Simulation summary

β-Si$_3$N$_4$(0001) bearing 6.0 NH$_2$ groups and 6.0 NH groups per nm², reaction N-H* + SiH2(NEt2)2 → N-SiH2(NEt2)* + HNEt2 (first ligand exchange), surface supercell of 1.50 nm² | ωB97M-V//r2SCAN+rVV10 with a CCSD(T) cluster correction (remark: r2SCAN+rVV10 missed its lab check on barriers) | E$_a$ (relative to the adsorbed state): 1.31 eV | relative energy of the transition state (zero = separated reactants): 0.60 eV | backward barrier from the adsorbed products: 1.46 eV | overall energy barrier including desorption (largest rise from any state to a later one): 1.31 eV
amorphous Al$_2$O$_3$ surface with an OH density of 7.2 nm⁻², reaction Ru(tmm)(CO)3 → Ru(tmm)(CO)2* + CO (Ru(tmm)(CO)3 = tricarbonyl(trimethylenemethane)ruthenium) at a full inhibitor layer of acetylacetone (enol) (bound by Hacac + OH* → C5H7O2* + H2O; 3.6 per nm²), less one molecule per cell,, supercell area of 1.11 nm² | r2SCAN+rVV10 (remark: an unconfirmed saddle; one patch of a glass that a learned potential made; the slab has a lower form) | r‡(Ru–O) for the reacting atoms: 3.02 Å | r‡(Ru–C) for the reacting atoms: 2.97 Å
Au substituting for W in amorphous W$_2$N, site-averaged | PBEsol on r2SCAN geometries (remark: not checked against measurements; a learned potential made the glass) | E$_{sub}$ with μ_Au and μ_W set to the bulk elements: 0.65 eV
Be/O co-substituted wurtzite GaN (2.08% of cation sites Be, 2.08% of anion sites O), cell relaxed to zero stress, single Ga$_{47}$BeN$_{47}$O SQS, all units switched together via the layered hexagonal phase | r2SCAN (remark: the same calculation in r2SCAN+rVV10 missed its lab check; real films switch at far lower fields) | intrinsic switching field from the maximum slope of the energy path, forward: 37.4 MV/cm | E$_c$,int from the path's maximum slope, backward direction: 37.2 MV/cm
amorphous multicomponent oxide with In, Ga and Zn cations in a mole ratio of 2:1:1, Zn atom (neighbours O at 1.95, 1.95 and 2.14 Å; nearest metal In at 2.77 Å; 1.69 Å from the defect) with the most spin in its sphere at an O vacancy (charge +1; the missing O was bonded to 1 In, 1 Ga and 1 Zn; nearest metals Zn at 1.7 Å, Ga at 2.0 Å, In at 2.2 Å, Ga at 2.8 Å and Zn at 3.5 Å) | r2SCAN (remark: not checked against measurements; a learned potential made the glass; it may ionize in a larger cell; the isotropic part lacks core polarization; this form is never the stable one in HSE06) | ⁶⁷Zn Fermi contact coupling constant: 464 MHz | smallest-magnitude principal value of the ⁶⁷Zn hyperfine tensor: 452 MHz | principal value of A(⁶⁷Zn) with the second-largest magnitude: 454 MHz | principal ⁶⁷Zn hyperfine coupling constant of largest magnitude: 486 MHz
the gas-phase reaction SnH3(NCO) → SnH3 + NCO | PBE0-D3(BJ) (remark: not checked against measurements) | enthalpy of bond dissociation at 298 K: 373.3 kJ mol⁻¹ | ΔS of reaction at T = 298 K and p = 1 bar: 142 J/(mol K)
reaction in water of the H$_2$F$_3$⁻ anion with the silicon nitride model compound Si(NHSiH$_3$)$_2$(OH)-NHSiH$_3$ to break the Si–N bond, microsolvated by 3 extra waters, 1 mol/L etchant, associative route | ωB97M-V/C-PCM//B3LYP-D4 (remark: this method missed its lab check; in ωB97M-V/SMD it lies below a neighboring minimum, so is no barrier from that side) | free energy of the second transition state (Si–N bond breaking) relative to the isolated reactants at 25 °C: 14.5 kJ mol⁻¹
hafnon (hafnium silicate), aluminum substituting for silicon, charge 0, spin 1/2, about Cs symmetry, nucleus: Si with 4 O at 1.62 to 1.63 Å, 3.29 Å from the atom with the most spin | HSE06 (remark: a lower, rearranged state exists) | site spin magnetisation (Voronoi-cell integration): -0.001 electrons
baddeleyite-type hafnium oxide, cobalt at an interstitial site, total spin moment of 1 μB in the -2 charge state and 0 μB in the -3 charge state | r2SCAN (remark: one charge is never the lowest (negative U); may be a broken-symmetry spin state; the host also self-traps holes; such values missed their lab check) | PL FWHM (0 K, hole capture, initial charge -3): 0.45 eV
the gas-phase reaction Zr(OMe)4 + H2O → Zr(OH)(OMe)3 + MeOH | PBE0-D3(BJ) (remark: not checked against measurements; the saddle lies below the separated products; the reactants first form a complex; the barrier from the reactants' complex may be much higher) | one-step enthalpic barrier at 298 K, measured from the isolated reactants: -10.1 kJ mol⁻¹ | entropy of activation at 298 K and 1 bar (elementary step, from separated reactants): -140 J/(mol K)
Mo on Se's site in free-standing monolayer 2H-WSe2 | r2SCAN+rVV10 (remark: a lower bound, as the guest's own compounds aren't counted; not checked against measurements) | E$_{form}$ of the neutral defect, W-rich, Mo reference: bcc bulk: 4.42 eV | E$_{form}$ of the neutral defect, Se-rich, Mo reference: bcc bulk: 5.23 eV
zinc-blende gallium phosphide (F-43m), phosphorus self-interstitial, most stable geometry for each charge state | r2SCAN (remark: not checked against measurements) | relaxation volume for q = +1, E$_F$ at the VBM: 24.0 Å³ | Ω$_{rel}$ for q = +1 with E$_F$ at the conduction-band minimum: 21.0 Å³ | minimum dE_f/dε over defect orientations for biaxial tensile strain in the (001) plane, q = +1, E$_F$ at the VBM: -230 meV/% | largest (most positive) strain derivative of the formation energy among defect orientations, (001) biaxial tension, charge state +1, Fermi level at the valence band maximum: 6 meV/% | lowest slope of formation energy vs. tensile strain among defect orientations, uniaxial stress along [110], charge +1, Fermi level at the valence band maximum: -121 meV/% | upper limit over orientations of the formation energy vs. tensile strain slope, uniaxial stress along [110], charge +1, Fermi energy at the valence band edge: 21 meV/%
the reaction SiH2Cl2* → SiH2Cl* + Cl* on Si-terminated IrSi(011) (axes b < a < c) | harmonic transition-state theory on r2SCAN+rVV10//rev-vdW-DF2 (remark: the same calculation in rev-vdW-DF2 missed its lab check on barriers; no saddle was found on the path; further bonds break past the saddle) | log10 of the forward rate constant in s⁻¹ at 200 °C: 12.9 | log10 of the forward rate constant in s⁻¹ at 300 °C: 13.0 | log10 of the forward rate constant in s⁻¹ at 400 °C: 13.1 | log10 of the reverse rate constant in s⁻¹ at 300 °C, per site at unit coverages: -4.1 | log10 of the reactive sticking coefficient at 300 °C: 0.0
complex formation equilibrium H$_3$PO$_4$ + [TiO(H$_2$O)$_5$]²⁺ ⇌ [TiO(H$_3$PO$_4$)(H$_2$O)$_4$]²⁺ + H$_2$O in aqueous medium, ligand, in any protonation state: phosphate | ωB97M-V/SMD//B3LYP-D4 with no outer waters (remark: not checked against measurements, and ωB97M-V/SMD's mean absolute error on binding constants is 8.1 log units) | log_10 K (25 °C): -0.1 | standard reaction Gibbs energy at 25 °C: 0.6 kJ mol⁻¹
an N dangling bond (backed by two Si and one Ga) near the interface of Si3N4 on the polar faces of GaN, 1.1 Å into the amorphous Si3N4 from interface 1, the Ga face, (0001), of GaN against Si3N4, total charge 0, reaction: N• + H2 → N-H + H | r2SCAN+rVV10 (remark: one path at one site in one model; the released atom ends up bonded, not free; not checked against measurements) | activation barrier in the forward direction: 0.19 eV
face-centered cubic iridium, rhenium-vacancy complex, lowest-energy state along the hop path | r2SCAN (remark: a rival form or path lies close; the same calculation in PBEsol missed its lab check) | relaxation volume ΔV$_{rel}$: -5.1 Å³